One Ar atom in amorphous SiOₓ with x = 1.75 (modelled as Si40O70) (at one cell's bottleneck, in a ring of 8 Si and 7 O atoms, centred 2.54 Å from the nearest atom of the undisturbed glass, closest contact Ar to O 2.77 Å) was studied in r2SCAN+rVV10 (remark: not checked against measurements; the glass is a bond-switching model), where its ETS − E_gas for permeation (TS: highest point of the easiest path through the glass, gas: free-gas reference state) equals 0.46 eV, its diffusion barrier (highest point on the lowest-barrier path through the glass, relative to the lowest-energy site) equals 0.74 eV and its ZPE correction to the permeation barrier equals 0.02 eV.
Within rev-vdW-DF2 on r2SCAN+rVV10 geometries, one HCl molecule in organosilicate glass (SiCOH) with CH3/Si = 2/3 (Si27C18O45H54 model) (bottleneck of one cell, d(center–nearest atom) = 1.96 Å in the unperturbed host, guest–host d_min = 1.91 Å for H···O) (remark: not checked against measurements; the glass is a bond-switching model; a lower path may be missing) is found to have an ETS − E_gas for permeation (TS: highest point of the easiest path through the glass, gas: free-gas reference state) of -0.08 eV and a diffusion barrier (highest point on the lowest-barrier path through the glass, relative to the lowest-energy site) of 0.33 eV.